crystal & symmetry & case & theory & remark & result \\
\hline
Ni3Sb2 & Ibam & -1% biaxial strain in the (001) plane & LDA & - & calculated bandgap energy 0.00 eV \\
Rb2NbO3F & #107 & - & r²SCAN & doubtful & electron effective mass m* 0.46 m_0 \\
Sr2Ti2Sb2OF2 & #139 & +2% equibiaxial strain in (001), other strain components zero & SevenNet-0 (machine-learned potential) & - & elastic strain energy 11.09 meV per atom; direction-averaged in-plane stress σip (positive for tension) 4.286 GPa \\
Fe2Pt3Pd2 & #12 & - & optPBE-vdW & doubtful: it includes the strain energy of another functional's geometry & formation energy from the elements -0.07 eV per atom \\
Hf5Fe & #12 & +0.5% axial strain in the [001] direction & r²SCAN & - & mean density of states in a window of roughly ±0.2 eV centred on EF 0.969 states/eV per atom \\
V3Mo2Cr4 & #164 & - & EV93 & - & mean density of states in a window of roughly ±0.2 eV centred on EF 0.555 states/eV per atom \\
LiLuCl4 & #88 & biaxial ε∥ = -1.2%, (100) plane & PBEsol & doubtful & hole effective mass mh* harmonically averaged over directions 1.549 m_0 \\
NiAgIr3 & Cm & - & r²SCAN & - & mean atomic volume 14.2 Å^3/atom \\
Au2CdSiSe4 & Pmn21 & - & PBEsol & - & formation energy from the elements -0.23 eV per atom \\
Zr2Zn3Al3 & Pmmm & +1.5% biaxial strain in the (100) plane & PET-MAD-S 1.6 (machine-learned potential) & - & mean atomic volume 16.9 Å^3/atom \\
Cs2FeSe2O6 & R-3m & - & B3LYP & - & magnetic moment per atom 0.36 μ_B/atom \\
ZrAu3 & #59 & - & HSE06 & - & formation energy from the elements -0.53 eV per atom \\
KAgCl3 & C2/c & - & r²SCAN & - & relative energy vs. the R-3c polymorph 37.67 meV per atom \\
IrRhPt4Al8 & P2/m & - & r²SCAN & - & mean density of states in a window of roughly ±0.4 eV centred on EF 0.143 states/eV per atom; polycrystalline shear modulus in the Voigt-Reuss-Hill approximation 98.17 GPa; Hill-averaged Young's modulus 249.4 GPa; ν (Hill average) 0.270; longitudinal wave velocity of the polycrystalline aggregate 5.549 km s⁻¹; transverse sound velocity vt of the polycrystalline aggregate 3.113 km s⁻¹ \\
Ni2Mo2Si3Ge & #99 & - & BEEF-vdW & - & mean density of states in a window of roughly ±0.2 eV centred on EF 0.763 states/eV per atom \\
MoCo2Ni & #123 & - & HSE06 & - & calculated bandgap energy 0.00 eV \\
Ba6SnO8 & #225 & - & HSE06 & - & mean atomic volume 20.7 Å^3/atom \\
Ag4In2SnSb & Pm & - & HSEsol & - & mean density of states in a window of roughly ±0.2 eV centred on EF 0.330 states/eV per atom \\
HfZr2PdNi3Sb4 & #6 & biaxial ε∥ = -0.8%, (001) plane & r²SCAN & - & mean density of states in a window of roughly ±0.4 eV centred on EF 0.444 states/eV per atom; elastic strain energy 1.320 meV per atom; direction-averaged in-plane stress σip (positive for tension) -1.329 GPa \\
SnTe2 & #186 & +1.5% axial strain in the [0001] direction & rMS-RPBEl & - & mean density of states in a window of roughly ±0.2 eV centred on EF 0.438 states/eV per atom \\
Ga2Al2As3Sb & #160 & - & MS-B86bl & - & formation energy from the elements -0.33 eV per atom \\
Cs2Li4ReO6 & #164 & lattice fixed to that of Cs2Li4UO6 & PBEsol & - & magnetic moment per atom 0.08 μ_B/atom \\
Pt2PdCo3 & #156 & - & SevenNet-l3i5 (machine-learned potential) & - & mean atomic volume 13.7 Å^3/atom \\
monoclinic FeNbO4 & P2/c & -2% biaxial strain in the (001) plane & mBJ & - & magnetic moment per atom 0.83 μ_B/atom \\